First-principles data

## Sc$_{3}$ZnGa$_{3}$Ge$_{2}$ (P-62m, #189)
hybrid DFT (HSE06) results
near-Fermi-level density of states (DOS, window half-width ≈ 0.2 eV): 0.316 states/eV per atom

## Hf$_{3}$Nb$_{2}$C$_{3}$N$_{2}$, (110) film, about 9 Å thick (on the ordered crystal's own axes), with B for the outermost C
DFT-PBEsol results
near-Fermi-level density of states (DOS, window half-width ≈ 0.2 eV): 0.255 states/eV per atom

## BaSbAs (P21/m), (010) surface, 4.3 Å film
hybrid DFT (HSE06) results
near-Fermi-level density of states (DOS, window half-width ≈ 0.2 eV): 0.895 states/eV per atom

## Sc$_{4}$RhPd$_{3}$ (110) surface (P4/mmm, #123), 6.8 Å film
DFT (LDA) results
remark: doubtful
near-Fermi-level density of states (DOS, window half-width ≈ 0.2 eV): 0.711 states/eV per atom